Computed values

When interstitial Co in amorphous TeO2 (+1 charge state, Fermi level at the middle of the gap, averaged over supercells using the most stable site in each) is calculated with DD-PBE0 on r²SCAN geometries (remark: not checked against measurements; a learned potential made the glass; charge or spin leaves the guest in some cells), the solution energy with a gas-phase Co atom as reference is -4.10 eV. We ran PBEsol on rescaled r²SCAN geometries on interstitial B in Ni2Al3 [No. 164] (energetically most favorable site, B supplied by B2H6 precursor, H2 given off) (remark: not checked against measurements; the lowest interstitial has a host atom off its site, which may take a high barrier to reach; in the undisturbed crystal it would dissolve less, bind to vacancies more strongly and perhaps move faster) and found that its energy of solution ΔE_sol (ZPE not included) is 1.69 eV and its ΔE_sol (with r2SCAN ZPE correction) is 1.31 eV. When an extra Ru atom in amorphous Ge2As3Se5 (charge +1, Fermi level at mid-gap, mean over cells' lowest sites) is calculated with DFT (r2SCAN) (remark: not checked against measurements; a learned potential made the glass; the guest binds to a flaw of the glass in some cells; the glass settled further in some cells), the E_sol (ref. bulk Ru) is 0.38 eV and the solution energy with a gas-phase Ru atom as reference is -5.89 eV. When Mo on Al's site in PtAl2 [Fm-3m] (rich limits set by the pure elements or spontaneous vacancies, ignoring other compounds) is calculated with optB86b-vdW on r²SCAN geometries (remark: not checked against measurements), the solution energy of Mo under Pt-rich conditions, relative to bulk Mo is 1.08 eV and the solution energy of Mo under Al-rich conditions, relative to bulk Mo is 2.41 eV. We ran RPBE on r²SCAN geometries on Sc at a substitutional site in iridium (Ir) [No. 225] (remark: not checked against measurements) and found that its dissolution energy of Sc, referenced to bulk Sc is -2.20 eV. When Os on Si's site in TiSi [Pnma] (rich limits set by the pure elements or spontaneous vacancies, ignoring other compounds) is calculated with DFT (r2SCAN) (remark: not checked against measurements), the solution energy of Os under Ti-rich conditions, relative to bulk Os is 0.10 eV and the solution energy of Os under Si-rich conditions, relative to bulk Os is 1.71 eV. When Os on Cu's site in CuAl2 [I4/mcm] (rich limits set by the pure elements or spontaneous vacancies, ignoring other compounds) is calculated with optB86b-vdW on r²SCAN geometries (remark: not checked against measurements), the solution energy of Os under Cu-rich conditions, relative to bulk Os is -0.38 eV and the solution energy of Os under Al-rich conditions, relative to bulk Os is -0.87 eV. When Ga substituting for Nb in niobium monocarbide (NbC) [No. 225] (rich limits from the elemental reference phases or the onset of spontaneous vacancy formation, neglecting secondary compound phases) is calculated with DFT (r2SCAN) (remark: not checked against measurements), the solution energy of Ga under Nb-rich conditions, relative to bulk Ga is 2.67 eV and the solution energy of Ga under C-rich conditions, relative to bulk Ga is 2.60 eV.